Computed values

compound  symmetry  case  theory  remark  result
lithium niobium oxide Li₈NbO₆  R3̄  nitrogen incorporated on the oxygen sublattice (NO), 8.33% N  r²SCAN+rVV10  -  density of states within about 0.4 eV of the Fermi energy 0.275 states/eV per atom
intermetallic U₃Ru₂NiAl₃  P31m  neutral uranium interstitial (Uᵢ), 27-atom cell  PBEsol  -  density of states within about 0.4 eV of the Fermi energy 1.841 states/eV per atom; spin polarization near EF 36.60 %; net μ_spin per cell 11.92 μ_B; maximum site-projected spin moment 1.498 μ_B
Mo3 S7 Se1 Ta1  P3m1  phosphorus incorporated on the sulfur sublattice (PS) (site 3 of 7), 1 in 28  v2-sregTM  -  density of states within about 0.4 eV of the Fermi energy 0.186 states/eV per atom
Ge1 N1 Ti3  Cmcm  -  r²SCAN+D3(BJ)  -  density of states within about 0.4 eV of the Fermi energy 0.507 states/eV per atom
lead silicide PbSi₃  P4̄m2  indium incorporated on the lead sublattice (InPb), 1 in 8  r2SCAN  -  density of states within about 0.4 eV of the Fermi energy 0.178 states/eV per atom
intermetallic SrCu₃  C2/m  neutral copper vacancy (VCu) (site 4 of 4), 36-atom cell  PBEsol  -  density of states within about 0.4 eV of the Fermi energy 0.455 states/eV per atom
fluorite-type PtSn₂  -  -  PBEsol  -  density of states within about 0.4 eV of the Fermi energy 0.363 states/eV per atom
hafnium nickel silicide Hf₃NiSi₃  C2/m  zinc incorporated on the nickel sublattice (ZnNi), 1 in 6  HSEsol  doubtful: the average over energy may be far from the value at the Fermi level itself, and can even change the other way  density of states within about 0.4 eV of the Fermi energy 0.317 states/eV per atom